First-principles data

At the r²SCAN level, MgRh2SnO6 (R3) (T/K = 600) shows a lattice thermal conductivity within one 100 nm grain (a) of 6.3 W/(m K), a lattice thermal conductivity within one 100 nm grain (b) of 6.3 W/(m K) and a lattice thermal conductivity within one 100 nm grain (c) of 6.6 W/(m K). According to r²SCAN, Ga4SnO7 (Pmn2_1) (T/K = 600) has a lattice thermal conductivity within one 100 nm grain (a) of 1.4 W/(m K), a lattice thermal conductivity within one 100 nm grain (b) of 1.6 W/(m K) and a lattice thermal conductivity within one 100 nm grain (c) of 1.6 W/(m K). According to r²SCAN+rVV10, BaCu2SnSeS3 (P1) (T/K = 300) has a lattice thermal conductivity within one 100 nm grain (a) of 0.94 W/(m K), a lattice thermal conductivity within one 100 nm grain (b) of 0.71 W/(m K) and a lattice thermal conductivity within one 100 nm grain (c) of 1.1 W/(m K). According to r²SCAN, Ba2InO3Br (P4/nmm) (T/K = 300) has a lattice thermal conductivity within one 100 nm grain (a) of 2.1 W/(m K), a lattice thermal conductivity within one 100 nm grain (b) of 2.1 W/(m K) and a lattice thermal conductivity within one 100 nm grain (c) of 0.62 W/(m K). At the r²SCAN+rVV10 level, La2ZrSe5 (Pnma) (at 300 K) shows a lattice thermal conductivity within one 100 nm grain (a) of 0.94 W/(m K), a lattice thermal conductivity within one 100 nm grain (b) of 1.6 W/(m K) and a lattice thermal conductivity within one 100 nm grain (c) of 1.4 W/(m K). At the r²SCAN level, Cu2MgSiSeS3 (Cm) (at 300 K) shows a lattice thermal conductivity within one 100 nm grain (a) of 2.4 W/(m K), a lattice thermal conductivity within one 100 nm grain (b) of 2.9 W/(m K) and a lattice thermal conductivity within one 100 nm grain (c) of 2.3 W/(m K). At the r²SCAN level, IrSn4 (P3121) (at 600 K) (remark: metallic, and in good metals electrons carry most of the heat; the lattice part leaves out scattering by electrons, so may be too high) shows a lattice thermal conductivity within one 100 nm grain (a) of 1.1 W/(m K), a lattice thermal conductivity within one 100 nm grain (b) of 1.1 W/(m K) and a lattice thermal conductivity within one 100 nm grain (c) of 1.3 W/(m K). According to r²SCAN+U, Ca2Mo3O8 (P-1) (T/K = 600) has a lattice thermal conductivity within one 100 nm grain (a) of 2.9 W/(m K), a lattice thermal conductivity within one 100 nm grain (b) of 4.0 W/(m K) and a lattice thermal conductivity within one 100 nm grain (c) of 2.7 W/(m K). According to r²SCAN, Cs2LiLa(BO3)2 (Pbcm) (T/K = 300) has a lattice thermal conductivity within one 100 nm grain (a) of 0.67 W/(m K), a lattice thermal conductivity within one 100 nm grain (b) of 0.77 W/(m K) and a lattice thermal conductivity within one 100 nm grain (c) of 1.0 W/(m K). According to r²SCAN+rVV10, Sr3MnAs3 (Pnma) (T/K = 600) (remark: metallic, and in good metals electrons carry most of the heat; the lattice part leaves out scattering by electrons, so may be too high) has a lattice thermal conductivity within one 100 nm grain (a) of 0.49 W/(m K), a lattice thermal conductivity within one 100 nm grain (b) of 1.1 W/(m K) and a lattice thermal conductivity within one 100 nm grain (c) of 0.62 W/(m K). According to r²SCAN, gallium nitride (P4_2/mnm) (T/K = 300) has a lattice thermal conductivity within one 100 nm grain (a) of 30 W/(m K), a lattice thermal conductivity within one 100 nm grain (b) of 30 W/(m K) and a lattice thermal conductivity within one 100 nm grain (c) of 48 W/(m K). At the r²SCAN level, RuTa2O7F (Cmmm) (T/K = 300) shows a lattice thermal conductivity within one 100 nm grain (a) of 7.4 W/(m K), a lattice thermal conductivity within one 100 nm grain (b) of 8.0 W/(m K) and a lattice thermal conductivity within one 100 nm grain (c) of 14 W/(m K). At the r²SCAN level, Rb2Al2Sb2O7 (P-3m1) (T/K = 300) shows a lattice thermal conductivity within one 100 nm grain (a) of 2.9 W/(m K), a lattice thermal conductivity within one 100 nm grain (b) of 2.9 W/(m K) and a lattice thermal conductivity within one 100 nm grain (c) of 1.3 W/(m K). According to r²SCAN+rVV10, CaY2Te2Se2 (P2/m) (T/K = 600) has a lattice thermal conductivity within one 100 nm grain (a) of 1.8 W/(m K), a lattice thermal conductivity within one 100 nm grain (b) of 2.1 W/(m K) and a lattice thermal conductivity within one 100 nm grain (c) of 1.2 W/(m K). According to r²SCAN, Na4Li5(BO3)3 (C2/c) (at 300 K) has a lattice thermal conductivity within one 100 nm grain (a) of 1.6 W/(m K), a lattice thermal conductivity within one 100 nm grain (b) of 1.3 W/(m K) and a lattice thermal conductivity within one 100 nm grain (c) of 1.6 W/(m K). At the r²SCAN+U level, CrCl2 (Pnnm) (at 300 K) shows a lattice thermal conductivity within one 100 nm grain (a) of 0.59 W/(m K), a lattice thermal conductivity within one 100 nm grain (b) of 0.63 W/(m K) and a lattice thermal conductivity within one 100 nm grain (c) of 4.5 W/(m K). According to r²SCAN, BaNd2PdO5 (P4/mbm) (T/K = 300) has a lattice thermal conductivity within one 100 nm grain (a) of 2.4 W/(m K), a lattice thermal conductivity within one 100 nm grain (b) of 2.4 W/(m K) and a lattice thermal conductivity within one 100 nm grain (c) of 2.5 W/(m K). According to r²SCAN, Ba2RhO3F (P4/nmm) (at 300 K) has a lattice thermal conductivity within one 100 nm grain (a) of 3.1 W/(m K), a lattice thermal conductivity within one 100 nm grain (b) of 3.1 W/(m K) and a lattice thermal conductivity within one 100 nm grain (c) of 0.88 W/(m K). At the r²SCAN+rVV10 level, PaS2I (Pmmn) (T/K = 600) shows a lattice thermal conductivity within one 100 nm grain (a) of 2.2 W/(m K), a lattice thermal conductivity within one 100 nm grain (b) of 1.7 W/(m K) and a lattice thermal conductivity within one 100 nm grain (c) of 0.38 W/(m K). According to r²SCAN, YCu2O4 (C2/c) (T/K = 300) has a lattice thermal conductivity within one 100 nm grain (a) of 10 W/(m K), a lattice thermal conductivity within one 100 nm grain (b) of 11 W/(m K) and a lattice thermal conductivity within one 100 nm grain (c) of 10 W/(m K). According to r²SCAN+U, Mn(SeO3)2 (P21/c) (at 600 K) has a lattice thermal conductivity within one 100 nm grain (a) of 5.7 W/(m K), a lattice thermal conductivity within one 100 nm grain (b) of 2.5 W/(m K) and a lattice thermal conductivity within one 100 nm grain (c) of 4.1 W/(m K). At the r²SCAN+rVV10 level, Rb2ZrAs2S6 (P-3) (T/K = 300) shows a lattice thermal conductivity within one 100 nm grain (a) of 1.1 W/(m K), a lattice thermal conductivity within one 100 nm grain (b) of 1.1 W/(m K) and a lattice thermal conductivity within one 100 nm grain (c) of 0.59 W/(m K). According to r²SCAN, IrPTe (P2_1/c) (T/K = 600) has a lattice thermal conductivity within one 100 nm grain (a) of 10 W/(m K), a lattice thermal conductivity within one 100 nm grain (b) of 10 W/(m K) and a lattice thermal conductivity within one 100 nm grain (c) of 12 W/(m K). At the r²SCAN+rVV10 level, Ba5Sb4 (Cmce) (T/K = 300) shows a lattice thermal conductivity within one 100 nm grain (a) of 0.71 W/(m K), a lattice thermal conductivity within one 100 nm grain (b) of 0.74 W/(m K) and a lattice thermal conductivity within one 100 nm grain (c) of 0.82 W/(m K). At the r²SCAN+rVV10 level, strontium bromide (Pnma) (T/K = 300) shows a lattice thermal conductivity within one 100 nm grain (a) of 0.98 W/(m K), a lattice thermal conductivity within one 100 nm grain (b) of 1.3 W/(m K) and a lattice thermal conductivity within one 100 nm grain (c) of 1.2 W/(m K). According to r²SCAN, Sr2YAlS5 (Cmc2_1) (T/K = 300) has a lattice thermal conductivity within one 100 nm grain (a) of 3.3 W/(m K), a lattice thermal conductivity within one 100 nm grain (b) of 0.85 W/(m K) and a lattice thermal conductivity within one 100 nm grain (c) of 1.1 W/(m K). According to r²SCAN+rVV10, AlTe (P63/mmc) (at 300 K) has a lattice thermal conductivity within one 100 nm grain (a) of 11 W/(m K), a lattice thermal conductivity within one 100 nm grain (b) of 11 W/(m K) and a lattice thermal conductivity within one 100 nm grain (c) of 0.84 W/(m K). According to r²SCAN+U, ZnCoF6 (R-3) (T/K = 600) has a lattice thermal conductivity within one 100 nm grain (a) of 2.2 W/(m K), a lattice thermal conductivity within one 100 nm grain (b) of 2.2 W/(m K) and a lattice thermal conductivity within one 100 nm grain (c) of 2.9 W/(m K). At the r²SCAN level, GaGeO3 (P-31m) (T/K = 300) shows a lattice thermal conductivity within one 100 nm grain (a) of 13 W/(m K), a lattice thermal conductivity within one 100 nm grain (b) of 13 W/(m K) and a lattice thermal conductivity within one 100 nm grain (c) of 5.3 W/(m K). According to r²SCAN+rVV10, BaAgP (P63/mmc) (at 300 K) has a lattice thermal conductivity within one 100 nm grain (a) of 3.1 W/(m K), a lattice thermal conductivity within one 100 nm grain (b) of 3.1 W/(m K) and a lattice thermal conductivity within one 100 nm grain (c) of 3.2 W/(m K). According to r²SCAN, Ca2BiAlO6 (P2_1/c) (T/K = 300) has a lattice thermal conductivity within one 100 nm grain (a) of 3.2 W/(m K), a lattice thermal conductivity within one 100 nm grain (b) of 3.3 W/(m K) and a lattice thermal conductivity within one 100 nm grain (c) of 3.2 W/(m K). According to r²SCAN+U, Ba2CaCuCr2F14 (C2/c) (at 300 K) has a lattice thermal conductivity within one 100 nm grain (a) of 0.95 W/(m K), a lattice thermal conductivity within one 100 nm grain (b) of 1.3 W/(m K) and a lattice thermal conductivity within one 100 nm grain (c) of 1.1 W/(m K).